Calculated properties

At the PBEsol level, ordered Cd₀.₄Zn₀.₆Te₀.₁S₀.₃Se₀.₆ (Pm) shows a unit-cell edge length a of 7.067 Å, a cell length b of 4.084 Å, a c of 16.92 Å, a density of 5.285 g/cm^3, an average nearest-neighbor distance ⟨d_NN⟩ of 2.436 Å and a conventional-cell β of 97.92 degrees.
At the rVV10 level, Mn2GeCl6 (C2/m) (on the lattice of Mn2GeBr6) shows a total magnetic moment per atom of 1.1 μB/atom.
At the rVV10 level, Ni₃In (Pm3̄m) (under +5.4% shear between [110] and [001]) shows a total magnetic moment per atom of 0.2 μB/atom.
At the r2SCAN level, Bi₂WO₆ (Aea2) ((001) in-plane biaxial strain of -4.5%, no out-of-plane cell relaxation) shows a strain-induced change in total energy of 40.26 meV atom⁻¹ and a mean in-plane normal stress in the tension-positive convention of -11.50 GPa.
At the SevenNet-l3i5 (machine-learned potential) level, Co₂Cu₂In₂BiSb (P1) (P1 configuration, 67% heteroatomic pairs) shows an E_f of 0.1 eV per atom.
According to HSE06+D3, SiCl₃ (R3̄) has a density of 1.773 g/cm^3, an average nearest-neighbor distance ⟨d_NN⟩ of 2.028 Å, a unit-cell edge length a of 6.406 Å, a c of 21.26 Å and a mean distance between the Cl site and its first-shell neighbors of 2.028 Å.
According to r2SCAN, CoCuIn (I4mm) (under 4 GPa) has a DOS within ~0.2 eV of E_F of 0.493 states/eV per atom and a Fermi velocity averaged over the Fermi surface of 3.867 10⁵ m/s.
At the optB88-vdW level, C₆H₁₂N₂Te₄Sn (C2/c) shows a harmonic mean of the directional hole effective masses of 0.864 mₑ.
According to PET-OMAD-S (machine-learned potential), MgPd₅Al₄ (P4/mmm) ((100) in-plane biaxial strain of -3%, no out-of-plane cell relaxation) has a strain-induced change in total energy of 24.62 meV atom⁻¹ and a mean in-plane normal stress in the tension-positive convention of -9.888 GPa.
At the PBEsol level, PdNi (Cmcm) (antiferromagnetic order between adjacent (100) planes) shows a calculated E_g of 0.0 eV.
According to SevenNet-0 (machine-learned potential), Cs₂SrSnGeTe₄ (Cm) (remark: without LO-TO splitting) has a highest-frequency Γ mode without LO–TO splitting of 169 cm-1.
At the optPBE-vdW level, TiNbMo₁₄ (Cmmm) (+3% [001] uniaxial strain) shows a calculated E_g of 0.0 eV.